At the RPBE at r2SCAN's lattice level, carbon incorporated on the oxygen sublattice adjacent to boron incorporated on the silicon sublattice in alpha-quartz silica (charge +1, C1 symmetry, local vibrational mode: the highest of 4, mainly a stretch of O-C) (remark: its lab check passed, but had no case like this) shows a harmonic wavenumber ν̃ of 1451 cm^-1.
According to r2SCAN+rVV10, the band of the wag of AsH2 bonded to Si (one mode per cell) at the reacting site after the step AsH3(g) → AsH2* + H* (at the two atoms of one dimer (bare Si and bare Si)) on clean Si(001)-2×1 (2.4 nm² cell) (remark: the product may have lower forms) has a band position (harmonic approximation) of 599 cm^-1 and a vibrational wavenumber in the harmonic approximation with hydrogen exchanged for deuterium of 447 cm^-1.
At the r2SCAN level, carbon incorporated on the silicon sublattice adjacent to boron incorporated on the silicon sublattice in beta-silicon nitride (charge 0, C1 symmetry, local vibrational mode: the highest of 5, mainly a stretch of N-C) shows a harmonic wavenumber ν̃ of 1353 cm^-1, a harmonic frequency with ¹³C substituted for ¹²C at the defect C atom of 1322 cm^-1 and a harmonic LVM frequency for ¹⁵N instead of ¹⁴N at one nitrogen located 1.34 Å from the defect carbon of 1340 cm^-1.
According to rev-vdW-DF2, the band of the bend of OH bonded to two Hf (the lower in wavenumber of 2 such; one mode per cell) at the reacting site before the step OH* + aniline → NHPh* + H2O on hydroxylated m-HfO2(-111) surface (OH coverage: 2.3 nm⁻² terminal, 2.3 nm⁻² bridging) (cell covering 1.3 square nanometres) (remark: such values missed their lab check in r2SCAN+rVV10) has a band position (harmonic approximation) of 947 cm^-1.
According to rev-vdW-DF2, the band of the antisymmetric N-C stretch of CH3 bonded to N (mixed with the bend of OH bonded to two Al; rock of CH3 bonded to N; one mode per cell) at the reacting site after the step O-H* + SiMe2(NMe2)2 → O-SiMe2(NMe2)* + HNMe2 on hydroxyl-terminated α-Al2O3(0001) (15.3 μ-OH/nm²) (cell covering 1.4 square nanometres) (remark: such values missed their lab check in r2SCAN+rVV10; the product may have lower forms) has a band position (harmonic approximation) of 1174 cm^-1.
At the PBEsol level, the band of the bend of GeH bonded to two Ge (the higher in wavenumber of 2 such; one mode per cell) at the reacting site after the step H* + H* → H2(g) (with both atoms from the first of two neighbouring top atoms that aren't dimerised (GeH-H and GeH-H); each site atom also has an outer H) on Ge(001)(2×1)-H (cell covering 2.6 square nanometres) (remark: the product may have lower forms) shows a band position (harmonic approximation) of 542 cm^-1.
At the HSE06 at r2SCAN's lattice level, interstitial oxygen adjacent to a silicon antisite on the carbon site in 4H-silicon carbide (P6_3mc, no. 186) (4H polytype, charge 0, C1 symmetry, local vibrational mode: the 3rd highest of 3 found about its light atoms, an asymmetric Si-Si-Si stretch, in a phonon gap) (remark: its lab check passed, but had no case like this; the structure changed as it relaxed) shows a harmonic wavenumber ν̃ of 674 cm^-1.
According to r2SCAN+rVV10, the band of the Ru-S stretch of S bonded to C and three Ru (mixed with the skeletal bend at Ru bonded to 9 Ru and S; skeletal bend at S bonded to C and three Ru; the higher in wavenumber of 2 such; one mode per cell) at the reacting site after the step EtSH → SEt* + H* (EtSH dissociates at a bond to H) on clean (0001) surface of ruthenium (cell covering 1.0 square nanometres) (remark: such values missed their lab check in r2SCAN+rVV10; the product may have lower forms) has a band position (harmonic approximation) of 399 cm^-1 and a vibrational wavenumber in the harmonic approximation with hydrogen exchanged for deuterium of 374 cm^-1.